DFT results

When orthorhombic V2CrRh5 in Amm2 is calculated with SevenNet-l3i5 (machine-learned potential) (remark: not the ground state), the highest zone-center phonon frequency of the computed cell is 244.5 cm-1 and the alloy formation enthalpy from the Amm2 parent compounds Cr3Rh5 and V3Rh5 is -9.039 meV per atom.